Calculated properties

| Formula | Symmetry | Case | Theory | N↑ − N↓ in the atom's Voronoi cell [electrons] |
|---|---|---|---|---|
| hexagonal La2O3 | P-3m1 | N on O's site, charge 0, spin 1/2, on the O site with 6 La at a mean 2.73 Å, about D3d symmetry, nucleus: La with 7 O at 2.36 to 2.74 Å, 4.78 Å from the atom with the most spin, mean of 6 alike | HSE06 | 0.000 |